First-principles data

r2SCAN+rVV10 run on clean anatase TiO₂(101) surface, Cl atom (bonded to Si, and to Ti of the surface) of intact adsorbed Si2Cl6, at a coverage of 0.86/nm² (remark: at best metastable, as a reacted form is lower) finished: bond length Cl-Si = 2.06 Å, bond length Cl-Ti (to the surface) = 2.87 Å, height above the adsorbate-free surface's top heavy atom = 1.9 Å
r2SCAN+rVV10 run on F-terminated Si(100)-(2×1) (one F per dimer atom), Cl atom (bonded to Si of the surface) of reacted ClF3 (split into Cl (on Si) and 3 × F (on Si)), at a coverage of 0.85/nm² (remark: other products may be lower) finished: bond length Cl-Si (to the surface) = 2.01 Å, height above the adsorbate-free surface's top heavy atom = 0.9 Å